{"compound": "TiC", "space_group": "Fm-3m", "system": "beryllium-for-titanium substitution (Be(Ti)), rich limits set by the pure elements or spontaneous vacancies, ignoring other compounds", "method": "PBEsol on r²SCAN geometries", "remark": "not checked against measurements", "solution energy (Ti-rich, Be from bulk Be) [eV]": 3.88, "solution energy (C-rich, Be from bulk Be) [eV]": 3.21}
{"compound": "nitrogen on the oxygen site near the Al2O3/Al0.25Ga0.75N(0001) interface", "system": "2.8 Å into the amorphous Al2O3 from interface 1, the Ga face, (0001), of Al0.25Ga0.75N against Al2O3, at a site bonded to 4 Al", "method": "HSE", "remark": "one site in one model; a metastable level; includes a wider rearrangement of the stack; its depth differs with its charge; this method missed its lab check; includes rebonding", "vertical level above valence band of Al0.25Ga0.75N (charge 0 to +1) [eV]": -0.25, "relaxation energy after the vertical transition (charge 0 to +1) [eV]": 2.53, "mass-weighted displacement ΔQ between the charge states (+1/0) [amu^½ Å]": 11.0}
{"compound": "gaseous ReH4", "system": "name: rhenium tetrahydride", "method": "binary-encounter-Bethe (BEB) theory on G0W0 levels//ωB97X-D3(BJ)", "remark": "not checked against measurements", "total electron-impact ionization cross section at 8 eV [Å²]": 0.0152, "total electron-impact ionization cross section at 10 eV [Å²]": 0.360, "total electron-impact ionization cross section at 12 eV [Å²]": 0.815, "total electron-impact ionization cross section at 15 eV [Å²]": 2.29, "total electron-impact ionization cross section at 20 eV [Å²]": 4.54, "total electron-impact ionization cross section at 30 eV [Å²]": 7.05}
{"compound": "amorphous HfO2 on amorphous InGaZn4O7", "system": "O atom (bonded to 1 H at 0.99 Å, 1 Zn at 2.05 Å and 1 In at 2.15 Å; bonded to the added H; 3.4 Å into the amorphous InGaZn4O7 from the interface) at an O vacancy with added NH (charge +6; 1.6 Å into the amorphous InGaZn4O7 from the interface) in a stack", "method": "PBEsol ΔSCF on HSE06 geometries", "remark": "atoms' shifts narrowly missed their lab check; one small model of the interface; includes a wider rearrangement of the stack; an unsure alignment; atoms move off their sites; the passivant doesn't stay bonded at the defect", "core-level O 1s binding-energy shift (relative to the mean line inside the amorphous InGaZn4O7 without the defect) [eV]": 0.94, "initial-state part of the O 1s shift (relative to the mean line inside the amorphous InGaZn4O7 without the defect) [eV]": 0.44, "final-state (screening) part of the O 1s shift (relative to the mean line inside the amorphous InGaZn4O7 without the defect) [eV]": 0.50}
{"compound": "gaseous W(vtms)(CO)4", "system": "name: tetracarbonyl(vinyltrimethylsilane)tungsten", "method": "binary-encounter-Bethe (BEB) theory on G0W0 levels//ωB97X-D3(BJ)", "remark": "not checked against measurements", "total electron-impact ionization cross section at 8 eV [Å²]": 0.220, "total electron-impact ionization cross section at 10 eV [Å²]": 1.48, "total electron-impact ionization cross section at 12 eV [Å²]": 2.93, "total electron-impact ionization cross section at 15 eV [Å²]": 5.96, "total electron-impact ionization cross section at 20 eV [Å²]": 13.8, "total electron-impact ionization cross section at 30 eV [Å²]": 25.3}
{"compound": "an O vacancy in amorphous In-Al oxide (In:Al = 2:1)", "system": "mean over sites, Fermi level at the conduction band minimum, against ½O2", "method": "HSE", "remark": "a learned potential made the glass; not checked against measurements; some of its traps are shallow in r2SCAN, and may ionise in a larger cell", "formation energy (charge 0) [eV]": 3.64}
{"compound": "amorphous InGaZnO4 with 6.9 OH/nm²", "system": "band of the bend of OH bonded to Ga and In (the higher in wavenumber of 2 such; one mode per cell) at the reacting site after the step O-H* + TiCl4 → O-TiCl3* + HCl, 1.2 nm² cell", "method": "r²SCAN+rVV10", "remark": "not checked against measurements; one small patch, and a learned potential made the glass; the product may have lower forms", "infrared intensity (per cell, field normal to the surface) [km/mol]": 0.3}
{"compound": "F-covered AlN(0001) (3 F per 4 topmost Al)", "system": "O atom (bonded to H and C, and to Al of the surface; donating an H bond to F) of intact adsorbed acetic acid, coverage 1.00 per nm²", "method": "r²SCAN+rVV10", "remark": "the slab has an unscreened polarization field; a bond of the surface opens", "bond length O-H [Å]": 1.04, "bond length O-C [Å]": 1.37, "bond length O-Al (to the surface) [Å]": 1.94, "hydrogen-bond length from H to its acceptor (donated to F) [Å]": 1.51, "height above the adsorbate-free surface's top heavy atom [Å]": 0.0}
{"compound": "Ni2Al3", "space_group": "P-3m1", "system": "sodium-for-nickel substitution (Na(Ni))", "method": "RPBE on r²SCAN geometries", "remark": "not checked against measurements", "solution energy (against bulk Na and bulk Ni) [eV]": 4.00}
{"compound": "MgF2", "space_group": "P42/mnm", "system": "rutile-type structure, in tension along [110], other stresses relaxed", "method": "r²SCAN", "remark": "this method missed its lab check; in r2SCAN an instability sets in before the peak", "ideal tensile strength (first peak of the true stress) [GPa]": 15.4, "ratio of the ideal strength to the Young's modulus": 0.074}
{"compound": "initially adsorbate-free Mo(110) slab with H added at an areal density of 3.6 nm⁻²", "system": "recoil ejection of MoH from the surface, kick along the outward normal to the group MoH as a whole with ligands that it shared with its neighbours, which has 10 Mo-Mo and 2 H-Mo bonds to the surface and whose Mo lies 1.07 Å below the highest atom, 0.84 nm² cell at 0 K, one trajectory after a recoil of 8.011 eV", "method": "r²SCAN molecular dynamics", "angle of its flight from the normal (as the Mo comes clear) [degrees]": 10, "kinetic energy of its lateral motion (as the Mo comes clear) [eV]": 0.01, "kinetic energy of the slab (as the Mo comes clear) [eV]": 0.25, "largest displacement in the slab (as the Mo comes clear) [Å]": 0.17}
{"compound": "non-crystalline In–Ga–Zn oxide with [In]:[Ga]:[Zn] = 4:1:1", "system": "O atom (neighbours In at 2.03 Å (which has 5 O), In at 2.12 Å (5 O), In at 2.17 Å (5 O); 2.7 Å from the defect) at an O vacancy (charge 0; the missing O was bonded to 3 In; nearest metals In at 1.7 Å, In at 2.1 Å, In at 2.5 Å, In at 3.1 Å and In at 3.1 Å)", "method": "r²SCAN with a full core hole", "remark": "such values missed their lab check; a learned potential made the glass; it may ionize in a larger cell", "shift of the onset of the O K-edge absorption (relative to the same atom without the defect) [eV]": -0.02, "shift of the centroid of the O K-edge absorption (relative to the same atom without the defect) [eV]": -0.18}